Q: What does binary-encounter-Bethe (BEB) theory on G0W0 levels//ωB97X-D3(BJ) give for gaseous GeHEt (name: ethylhydridogermanium) (remark: this method missed its lab check)?
A: The σ_max (total electron-impact ionization) is 10.8 Å².

Task: estimate the binary-encounter-Bethe (BEB) theory on G0W0 levels//ωB97X-D3(BJ) result for gaseous WH2Cl4 (name: tetrachlorodihydridotungsten) (remark: not checked against measurements).
Answer: σ_max (total electron-impact ionization) 19.5 Å² and electron kinetic energy at the ionisation cross-section peak (E_peak) 68 eV

Task: estimate the binary-encounter-Bethe (BEB) theory on G0W0 levels//ωB97X-D3(BJ) result for gaseous GeMe3(NSi2H6) (name: (disilylamino)trimethylgermane) (remark: this method missed its lab check).
Answer: σ_max (total electron-impact ionization) 24.0 Å²

Task: estimate the binary-encounter-Bethe (BEB) theory on G0W0 levels//ωB97X-D3(BJ) result for gaseous NbF5 (name: niobium pentafluoride) (remark: not checked against measurements).
Answer: σ_max (total electron-impact ionization) 9.51 Å² and electron kinetic energy at the ionisation cross-section peak (E_peak) 118 eV

Q: What does binary-encounter-Bethe (BEB) theory on G0W0 levels//ωB97X-D3(BJ) give for gaseous GeHBr (name: bromogermylene) (remark: this method missed its lab check)?
A: The σ_max (total electron-impact ionization) is 8.94 Å².

Q: What does binary-encounter-Bethe (BEB) theory on G0W0 levels//ωB97X-D3(BJ) give for gaseous YEt2(NH2) (name: amidodiethylyttrium) (remark: not checked against measurements)?
A: The σ_max (total electron-impact ionization) is 21.3 Å² and the electron kinetic energy at the ionisation cross-section peak (E_peak) is 68 eV.

Task: estimate the binary-encounter-Bethe (BEB) theory on G0W0 levels//ωB97X-D3(BJ) result for gaseous NbCl4(SMe) (name: tetrachloro(methanethiolato)niobium) (remark: not checked against measurements).
Answer: σ_max (total electron-impact ionization) 25.4 Å² and electron kinetic energy at the ionisation cross-section peak (E_peak) 68 eV

Q: What does binary-encounter-Bethe (BEB) theory on Hartree-Fock orbitals with an ωB97M-V threshold give for gaseous SnOBr (name: bromooxotin) (remark: this method missed its lab check)?
A: The σ_max (total electron-impact ionization) is 8.93 Å².

Task: estimate the binary-encounter-Bethe (BEB) theory on Hartree-Fock orbitals with an ωB97M-V threshold result for gaseous PbF4 (name: lead tetrafluoride) (remark: this method missed its lab check; too low, as an outer core shell is left out).
Answer: σ_max (total electron-impact ionization) 6.74 Å²

Task: estimate the binary-encounter-Bethe (BEB) theory on G0W0 levels//ωB97X-D3(BJ) result for gaseous SnH2F2 (name: difluorodihydridotin) (remark: this method missed its lab check).
Answer: σ_max (total electron-impact ionization) 6.36 Å²

Q: What does binary-encounter-Bethe (BEB) theory on Hartree-Fock orbitals with an ωB97M-V threshold give for gaseous GeH(SiH3) (name: hydrido(silyl)germanium) (remark: this method missed its lab check)?
A: The σ_max (total electron-impact ionization) is 9.21 Å².

Q: What does binary-encounter-Bethe (BEB) theory on G0W0 levels//ωB97X-D3(BJ) give for gaseous CuCl2 (name: copper dichloride) (remark: not checked against measurements)?
A: The σ_max (total electron-impact ionization) is 9.46 Å² and the electron kinetic energy at the ionisation cross-section peak (E_peak) is 81 eV.

Task: estimate the binary-encounter-Bethe (BEB) theory on Hartree-Fock orbitals with an ωB97M-V threshold result for gaseous SiCl3(NEtMe) (name: trichloro(ethylmethylamino)silane) (remark: this method missed its lab check).
Answer: σ_max (total electron-impact ionization) 21.2 Å²

Q: What does binary-encounter-Bethe (BEB) theory on G0W0 levels//ωB97X-D3(BJ) give for gaseous GeMe3(iPr) (name: isopropyltrimethylgermane) (remark: this method missed its lab check)?
A: The σ_max (total electron-impact ionization) is 22.7 Å².

Task: estimate the binary-encounter-Bethe (BEB) theory on Hartree-Fock orbitals with an ωB97M-V threshold result for gaseous Zr(GeH3)(NMe2)3 (name: tris(dimethylamido)(germyl)zirconium) (remark: not checked against measurements).
Answer: σ_max (total electron-impact ionization) 31.8 Å² and electron kinetic energy at the ionisation cross-section peak (E_peak) 72 eV

Task: estimate the binary-encounter-Bethe (BEB) theory on G0W0 levels//ωB97X-D3(BJ) result for gaseous SOI2 (name: diiodooxosulfur) (remark: this method missed its lab check).
Answer: σ_max (total electron-impact ionization) 15.4 Å²

Q: What does binary-encounter-Bethe (BEB) theory on Hartree-Fock orbitals with an ωB97M-V threshold give for gaseous PI2 (name: phosphorus diiodide) (remark: this method missed its lab check)?
A: The σ_max (total electron-impact ionization) is 14.0 Å².

Task: estimate the binary-encounter-Bethe (BEB) theory on G0W0 levels//ωB97X-D3(BJ) result for gaseous ZnCl2(NCMe) (name: (acetonitrile)dichlorozinc) (remark: this method missed its lab check).
Answer: σ_max (total electron-impact ionization) 15.4 Å²

Q: What does binary-encounter-Bethe (BEB) theory on G0W0 levels//ωB97X-D3(BJ) give for gaseous AsO(OH)2 (name: dihydroxooxoarsenic) (remark: this method missed its lab check)?
A: The σ_max (total electron-impact ionization) is 8.77 Å².

Task: estimate the binary-encounter-Bethe (BEB) theory on G0W0 levels//ωB97X-D3(BJ) result for gaseous TiCl (name: titanium monochloride) (remark: not checked against measurements).
Answer: σ_max (total electron-impact ionization) 8.77 Å² and electron kinetic energy at the ionisation cross-section peak (E_peak) 62 eV

Task: estimate the binary-encounter-Bethe (BEB) theory on G0W0 levels//ωB97X-D3(BJ) result for gaseous SeO2Cl (name: chlorodioxoselenium) (remark: this method missed its lab check).
Answer: σ_max (total electron-impact ionization) 9.50 Å²

Q: What does binary-encounter-Bethe (BEB) theory on Hartree-Fock orbitals with an ωB97M-V threshold give for gaseous SnCl3(OMe) (name: trichloro(methoxo)tin) (remark: this method missed its lab check)?
A: The σ_max (total electron-impact ionization) is 15.8 Å².

Task: estimate the binary-encounter-Bethe (BEB) theory on G0W0 levels//ωB97X-D3(BJ) result for gaseous Au(N2) (name: (dinitrogen)gold) (remark: not checked against measurements).
Answer: σ_max (total electron-impact ionization) 10.0 Å² and electron kinetic energy at the ionisation cross-section peak (E_peak) 79 eV

Task: estimate the binary-encounter-Bethe (BEB) theory on G0W0 levels//ωB97X-D3(BJ) result for gaseous Pd(O2CH)2 (name: bis(formato)palladium) (remark: not checked against measurements).
Answer: σ_max (total electron-impact ionization) 15.8 Å² and electron kinetic energy at the ionisation cross-section peak (E_peak) 92 eV